crystal; space group; system; theory; electronic density of states near the Fermi level (within about 0.2 eV) [states/eV per atom]; spin polarization ratio near the Fermi energy [%]; largest atomic spin magnetic moment [Bohr magnetons]
Mn₂ZnAl(110) slab; P4/mmm; thickness t = 5.7 Å; DFT (LDA); 0.816; -26.38; 3.489